Simulation summary

exit-channel complex of the gas-phase InCl3 + BBr3 → InBrCl2 + BBr2Cl ligand exchange, calculated as a singlet by ωB97X-D3(BJ) → In-Cl distance (bond that the reaction breaks) 3.70 Å, In-Cl Mayer bond order (bond that the reaction breaks) 0.03, B-Br distance (bond that the reaction breaks) 4.40 Å, B-Br Mayer bond order (bond that the reaction breaks) 0.00, In-Br distance (bond that the reaction forms) 2.43 Å, In-Br Mayer bond order (bond that the reaction forms) 1.02
reaction of In(OH)Cl2 with H2O to form In(OH)2Cl and HCl in the gas phase by ωB97X-D3(BJ) → In-Cl distance (reacting bond in the first reactant) 2.28 Å, In-Cl Mayer bond order (reacting bond in the first reactant) 1.05, Hirshfeld charge on the In in the first reactant 0.72 e, H-O distance (reacting bond in the second reactant) 0.96 Å, H-O Mayer bond order (reacting bond in the second reactant) 1.00